Calculated properties

Formula & Space group & System & Theory & Cleavage energy [J/m²] \\
\hline
calcium iodide CaI$_2$ & R-3m & two-dimensional (2D) nanosheet, 4 layers thick & PET-OMat-S+D3(BJ) (machine-learned potential) & 0.19 \\